Calculated properties

Li3Ga2AlSO5 (P1) / PBE+D3(BJ) (remark: doubtful: it includes the strain energy of another functional's geometry) / formation energy referenced to the C2/m phases of Li3Ga2AlO6 and Li3Ga2AlS6 91.59 meV atom⁻¹